Simulation summary

At the HSE06 on r²SCAN geometries level, an O atom (bonded to 1 In and 3 Zn; 3.87 Å from the defect) at an O vacancy holding one H (charge +1; as H on metal; the missing O was bonded to 1 In, 1 Ga and 1 Zn; nearest metals Ga at 1.8 Å, In at 2.1 Å, Zn at 2.4 Å, In at 3.2 Å and Zn at 3.3 Å) in amorphous mixed oxide of indium, gallium and zinc in the atomic proportions 4:2:3 (remark: such values missed their lab check; a learned potential made the glass; the sign means little, as η is near 1) shows a ¹⁷O NMR quadrupolar coupling parameter C_Q of -1.60 MHz.